DFT results

At the r2SCAN+rVV10 level, AlN (wurtzite), Mg content 16.7% and Ta content 8.33% of cation sites (zero stress, one Al36Mg8Ta4N48 special quasirandom structure (SQS), single-domain) shows a frozen-ion piezoelectric stress coefficient e33 of -0.45 C/m2, an e33 (internal-strain contribution) of 2.27 C/m2 and an unrelaxed-ion elastic constant C33 of 426 GPa.

According to DFT-PBEsol, Ag on Al's site in L12 Al3Sc in Pm-3m (remark: not checked against measurements) has an Ω_rel of 1.7 Å^3, a minimum dE_f/dε over defect orientations for biaxial tensile strain in the (001) plane of -32 meV/%, a max. slope of formation energy vs. (001) in-plane biaxial tensile strain across orientational variants of the defect of -7 meV/%, a lowest slope of formation energy vs. tensile strain among defect orientations, uniaxial stress along [100] of -13 meV/% and a highest slope of formation energy vs. tensile strain among defect orientations, uniaxial stress along [100] of 8 meV/%.

According to DFT-PBEsol, cluster of 4 Ag atoms on Cu(100) (unreacted on the surface) (remark: the same calculation in r2SCAN+rVV10 missed its lab check) has an energy of the heaped or upright form less the flat-lying form of 0.93 eV.

According to DFT-HSE06, N on C's site next to O on C's site in C in Fd-3m (in its lowest form at each charge) has a donor level (+1/0) above Ev of 2.47 eV, a linear pressure coefficient of ε(+1/0) − E_VBM of 11 meV/GPa and a pressure coefficient of the depth of the (+1/0) charge transition level below the conduction band edge of -6 meV/GPa.

At the r2SCAN+rVV10 level, one Ne atom on free-standing monolayer 1H-WS2 with two S vacancies, one in each face and as close as they can be (at its physisorption site) shows a perpendicular distance to the sheet mid-plane of 3.62 Å, an in-plane distance from the defect centre of 0.06 Å, a Bader effective charge of Ne of -0.02 e, a distance d(Ne–W) from the guest Ne to the sheet's closest W of 3.95 Å, a distance d(Ne–S) from the guest Ne to the sheet's closest S of 3.65 Å and a largest sheet-atom displacement of 0.00 Å.

At the r2SCAN+rVV10 level, Cl/Si0.5Ge0.5(100)-(2×1) (one Cl per dimer atom) + 3.3 O(ads) per nm² (surface unit cell of 1.23 nm²) (remark: a rebuilt layer, which a real surface needn't reach; one random arrangement of the alloy) shows a N_broken (back bonds, per cell) of 4.

At the DFT-r2SCAN level, interstitial F at the coincidence interface of Al3Sc(111) with N-terminated TiN(111) (one solute atom per 0.87 nm², matched at 1:4 surface cells, rotated by 0°, TiN strained by -3.4% and -3.4%) (remark: this method missed its lab check; an idealized interface, with no sites tried inside the TiN; the fracture surfaces are metastable; the conductor would break within itself first) shows a Rice-Wang ΔW_sep per solute, solute retained on the cleaved TiN surface (< 0 embrittling) of -0.77 eV and a change in work of separation per unit area, solute on the TiN fracture surface of -0.14 J/m^2.

According to r2SCAN+rVV10, a Cl atom (in Cl4Si2; bonded to Si; one of 4 alike) of the adsorbed product of the step O-H* + O-Si(SiCl3)Cl2* → (O)2Si(SiCl3)Cl* + HCl (earlier: Si2Cl6 binds at O-H and loses Cl as HCl; SiCl3 = trichlorosilyl) on InGaZnO4 (amorphous, 6.9 surface OH per nm²) (θ = 0.86 nm⁻²) (remark: one small patch, and a learned potential made the glass; the surface is metastable, as it has a lower form; the product may have lower forms) has a r(Cl-Si) of 2.04 Å and a vertical distance above the highest heavy atom of the adsorbate-free surface of 3.7 Å.

According to rev-vdW-DF2, CHCHC adsorbed on Mo(110) has a net Bader charge of the adsorbate of -1.57 e, a work function change upon adsorption at one adsorbate per 1.12 nm² of -0.34 eV and a top harmonic vibrational frequency of the adsorbed species of 2976 1/cm.

At the harmonic transition-state theory on optB88-vdW//rev-vdW-DF2 level, the CHCHCHCHCHO + O → CHCHCHCHCO + OH reaction with all species adsorbed on Rh(111) (remark: the same calculation in rev-vdW-DF2 missed its lab check on barriers; a lower path, on which other bonds change too, may exist) shows a log10 of the forward reaction rate per site in s⁻¹ at unit coverages and 200 °C of -3.5, a log10 of the forward reaction rate per site in s⁻¹ at unit coverages and 300 °C of -0.5, a log10 of the forward reaction rate per site in s⁻¹ at unit coverages and 400 °C of 1.7 and a log10 of the reverse rate constant in s⁻¹ at 300 °C, per site at unit coverages of -2.0.

At the ωB97M-V//r2SCAN+rVV10 level, H2S adsorbed on hydroxylated monoclinic HfO2(-111), with 2.3 terminal OH and 2.3 bridging OH per nm² (coverage 0.76 per nm², intact) (remark: not checked against measurements) shows a binding energy to the surface (negative if bound) of -0.89 eV.

At the scalar-relativistic r2SCAN level, an isolated pair of neutral Si and Cs atoms (lowest electronic state found) shows an energy of the highest occupied orbital at an internuclear distance of 1.2 Å of -3.20 eV, an energy of the highest occupied orbital at an internuclear distance of 1.3 Å of -3.20 eV, an energy of the highest occupied orbital at an internuclear distance of 1.4 Å of -3.21 eV, an energy of the highest occupied orbital at an internuclear distance of 1.5 Å of -3.21 eV, an energy of the highest occupied orbital at an internuclear distance of 1.6 Å of -3.19 eV and an energy of the highest occupied orbital at an internuclear distance of 1.8 Å of -3.10 eV.

According to RPBE on r2SCAN geometries, dissolved Al in HfN in Fm-3m (rich limits set by the pure elements or spontaneous vacancies, ignoring other compounds) (remark: not checked against measurements) has a Q_int (equilibrium, Hf-rich, from the most stable site) of 9.22 eV and a Q_int (equilibrium, N-rich, from the most stable site) of 9.99 eV.

According to B3LYP-D4/C-PCM, the third intermediate in the aqueous cleavage of the Si-N bond of Si(NH2)2F-NHSiH3 (a cluster model of silicon nitride) by acid hydrolysis with H3O⁺ (1 further explicit water, etchant at 1 mol/L, associative path; at this point: adduct) has a d(Si–N) for the bond to the leaving group of 1.977 Å.

At the harmonic transition-state theory on optB88-vdW//rev-vdW-DF2 level, the dissociation of adsorbed CH2NH2 into adsorbed CHNH2 and H on the Co/Si-terminated CoSi2(110) surface (remark: the same calculation in rev-vdW-DF2 missed its lab check on barriers) shows a log10 of the rate constant of the forward reaction in s⁻¹ at 200 °C of 1.3, a log10 of the rate constant of the forward reaction in s⁻¹ at 300 °C of 3.4, a log10 of the rate constant of the forward reaction in s⁻¹ at 400 °C of 4.8 and a log10 of the reverse rate constant in s⁻¹ at 300 °C, per site at unit coverages of 6.0.

At the r2SCAN+rVV10//rev-vdW-DF2 level, the CHCHCC(C)O + O → CCHCC(C)O + OH reaction with all species adsorbed on Ir(211) (remark: the same calculation in rev-vdW-DF2 missed its lab check) shows a reaction barrier referenced to the separately adsorbed reactants of 1.99 eV.

According to ωB97X-D3(BJ), gaseous VO(OiPr)3⁺ (doublet, cation of: triisopropoxooxovanadium) has a shortest central atom–ligand distance d(V–O) of 1.552 Å, a center-to-ligand d_max(V–O) of 1.967 Å, a narrowest O–V–O angle of 105 ° and a maximum O-V-O angle of 112 °.

According to DFT-PBEsol, a 4-atom Ni cluster on α-cristobalite SiO2(101) with 4.9 F per nm² (unreacted with the surface) (remark: the same calculation in r2SCAN+rVV10 missed its lab check) has an energy of the heaped or upright form less the flat-lying form of -0.87 eV.

At the HSE06 ΔSCF level, a C atom (bonded to 4 Si at 1.86 to 1.92 Å; 3.1 Å from the defect's centre; 6.4 Å into the 4H-SiC from the interface at the Si face (0001) of 4H-SiC) at Si on C's site (charge +1; spin moment 1 μB; 6.4 Å into the 4H-SiC from the interface at the Si face (0001) of 4H-SiC) in a stack of SiO2/4H-SiC (polar faces) (remark: atoms' shifts narrowly missed their lab check; one small model of the interface; the mean of any spin-split line; not converged with the cell's size) shows a defect-induced shift in the C 1s binding energy of the same atom of 0.54 eV.

According to DFT-HSE06, Al on Si's site in HfSiO4 in I41/amd (charge 0, spin 1/2, about Cs symmetry, nucleus: Si with 4 O at 1.62 to 1.63 Å, 3.29 Å from the atom with the most spin) (remark: a lower, rearranged state exists; the isotropic part lacks core polarization) has a ²⁹Si a_iso of 1.57 MHz and an axial spin-dipolar term b of the ²⁹Si A-tensor (A∥ = a_iso + 2b) of -0.33 MHz.

According to TASK, an O vacancy near the interface of amorphous SiO2 on amorphous InGaZnO4 (6.4 Å into the amorphous InGaZnO4 from interface 1) (remark: one site in one model; the glass itself may hold the carrier; a nearby site is lower; a lower state of another sort isn't counted; a lower structure may be missing; the same calculation in HSE06 missed its lab check) has an E(+2/0) − EV, with EV of amorphous InGaZnO4 of 1.89 eV.

At the harmonic transition-state theory on r2SCAN+rVV10//rev-vdW-DF2 level, the reaction Mo((CH3)3CN)2(N(CH3)2)2* → Mo(CH3C(CH2)(CH3)N)((CH3)3CN)(N(CH3)2)2* + H* on Si-terminated tetragonal MoSi2(112) (remark: the same calculation in rev-vdW-DF2 missed its lab check on barriers) shows a log10 of the rate constant of the forward reaction in s⁻¹ at 200 °C of -6.1, a log10 of the rate constant of the forward reaction in s⁻¹ at 300 °C of -2.9, a log10 of the rate constant of the forward reaction in s⁻¹ at 400 °C of -0.6, a log10 of the reverse rate constant in s⁻¹ at 300 °C, per site at unit coverages of -8.1 and a log10 γ at 300 °C, γ = reaction probability per gas-surface collision of 0.0.

According to B2GP-PLYP-D3(BJ)//ωB97X-D3(BJ), cleavage of the Se(CF3)–Cl bond in gas-phase Se(CF3)Cl (remark: not checked against measurements) has a BDE(0 K) of 2.51 eV.

According to DFT-HSE06, N on O's site in amorphous In-Ga-Zn oxide (In:Ga:Zn = 1:3:2) (at an O site originally bonded to Ga at 1.82 Å, Ga at 1.83 Å, Zn at 1.99 Å) (remark: a learned potential made the glass; not checked against measurements, and a related check on crystals missed; a single hole may be bound too weakly; one site in one model) has a donor level (+1/0) below Ec of 1.24 eV, an acceptor level (0/−1) below Ec of 1.22 eV, a donor level (+1/0) above Ev of 1.60 eV and an acceptor level (0/−1) above Ev of 1.62 eV.